Simulation summary

cubic OsAl (space group Pm-3m, no. 221), I bound to the Al vacancy by RPBE on rescaled r²SCAN geometries (remark: not checked against measurements; the lowest interstitial has a host atom off its site, which may take a high barrier to reach; the small cell strains the interstitial, raising its energy; the lone vacancy reconstructs, with one Os atom moved from its own site to a site of Al) -> log10 of the vacancy-to-host-atom ratio at which half of the iodine is trapped at 100 °C -107.0, log10 of the vacancy-to-host-atom ratio at which half of the iodine is trapped at 400 °C -58.6, log10 of the vacancy-to-host-atom ratio at which half of the iodine is trapped at 800 °C -36.1